First-principles data

With r2SCAN+rVV10, we obtain for an F atom (bonded to Mo, and to Al of the surface; F-Mo 2.08 Å, F-surface Al 1.82 Å; one of 2 alike) of intact adsorbed MoF6 on clean NiAl(110) (coverage 1.08 per nm²) (remark: partly dissociated, with a bond stretched by over 18%) a height h above the top non-H atom of the adsorbate-free slab of 2.0 angstrom.